Calculated properties

ordered Ga₀.₅Al₀.₅As₀.₅Sb₀.₅ [P3m1, #156], Te_Sb, -2% biaxial strain in the (0001) plane (indexed on the ordered cell), 1 in 9 by DFT-PBE (remark: doubtful: it includes the strain energy of another functional's geometry) -> substitution energy E_sub 0.1 eV
InGaAl2O6 [R3], Mg substituting for In, 1 in 4 by PET-OMat-S+D3(BJ) (machine-learned potential) -> substitution energy E_sub -1.6 eV
ordered Ga₀.₅Al₀.₅P [R3m, #160], As_P (next to 3 Al and 1 P), 1 of 14 replaced by MACE-MPA-0 (machine-learned potential) -> substitution energy E_sub 0.4 eV
In₂AlAsSb₂ [P3m1, #156], Sn_Al, 1 of 4 replaced by SevenNet-0 (machine-learned potential) -> substitution energy E_sub 0.3 eV
ordered Ge₁.₅Si₁.₅N₄ [Pm, #6], Bi_Si (site 1 of 3), 1 of 6 replaced by DFT-PBE (remark: doubtful: it includes the strain energy of another functional's geometry) -> substitution energy E_sub 6.9 eV
2H-AuAlO2 [P63/mmc], Si substituting for Al, 1 in 8 by DFT-PBE (remark: doubtful) -> substitution energy E_sub 1.9 eV
wurtzite ZnSe [P63mc], Cl substituting for Se, 1 in 18 by SevenNet-l3i5 (machine-learned potential) -> substitution energy E_sub -0.2 eV
HfTiSe2Te2 [Pm], Cl substituting for Te (next to 1 Hf and 2 Ti), 1 in 8 by r2SCAN+D3(BJ) -> substitution energy E_sub -1.4 eV
Y₃SiN₄Br [P4̄3m, #215], In_Y, 1 of 12 replaced by MACE-MPA-0 (machine-learned potential) -> substitution energy E_sub 4.1 eV
NbC [F-43m], Sb substituting for Nb, 1 in 16 by PET-OMAD-S (machine-learned potential) -> substitution energy E_sub 3.2 eV
ordered Cs₀.₅Rb₀.₅SbO₃ [Fm3̄m, #225], Tl_Rb, 1 of 4 replaced by DFT (r2SCAN) -> substitution energy E_sub 1.8 eV
Zr₂NbN₃ [P3̄m1, #164], C_N (next to 6 Zr), 1 of 12 replaced by MACE-MPA-0 (machine-learned potential) -> substitution energy E_sub 1.3 eV
HfSnGe2O8 [I-4], Ga substituting for Ge (site 1 of 2), 1 in 8 by MACE-MPA-0 (machine-learned potential) -> substitution energy E_sub 0.5 eV
PbPSe₃ [P2₁/c, #14], S_Se (site 1 of 3), 1 of 24 replaced by MACE-MPA-0 (machine-learned potential) -> substitution energy E_sub -0.2 eV
lead metasilicate (PbSiO₃) [Pm3̄m, #221], F_O, 1 of 24 replaced by optB88-vdW (remark: doubtful: it includes the strain energy of another functional's geometry) -> substitution energy E_sub 1.0 eV
MoSTe [P3̄m1, #164], Bi_Te, 1 of 8 replaced by DFT-PBE (remark: doubtful: it includes the strain energy of another functional's geometry) -> substitution energy E_sub 1.1 eV
Rh3Al [P63/mmc], Cd substituting for Al, 1 in 6 by DFT (LDA) -> substitution energy E_sub 2.4 eV
C54-titanium disilicide, Al_Si, doped at 1 in 24, biaxially strained by +1% in the (001) plane by MACE-MPA-0 (machine-learned potential) -> substitution energy E_sub 0.4 eV
CdHgSTe [R3m], I substituting for S, 1 in 7 by DFT (LDA) (remark: doubtful: it includes the strain energy of another functional's geometry) -> substitution energy E_sub -0.2 eV
ordered WGe₀.₇₅Si₁.₂₅ [Cm, #8], Mo_W (site 2 of 4), 1 of 12 replaced by optB88-vdW (remark: doubtful: it includes the strain energy of another functional's geometry) -> substitution energy E_sub -0.6 eV
ordered In₀.₅Ga₀.₅S₀.₅Se₀.₅, Pb_In in a sheet, 1 of 9 replaced by BLYP+D3 (remark: doubtful: it includes the strain energy of another functional's geometry) -> substitution energy E_sub 1.3 eV
TaWS₂Se₂ [P6̄m2, #187], Bi_Ta, 1 of 4 replaced by DFT (r2SCAN) (remark: doubtful: it includes the strain energy of another functional's geometry) -> substitution energy E_sub 4.8 eV
NaLaOSe [R3m, #160], I_Se, 1 of 13 replaced by MACE-MPA-0 (machine-learned potential) -> substitution energy E_sub 0.5 eV
Li₅In₄ [P3̄m1, #164], Al_In (next to 3 In and 11 Li), 1 of 16 replaced by PET-MAD-S 1.6 (machine-learned potential) -> substitution energy E_sub 0.5 eV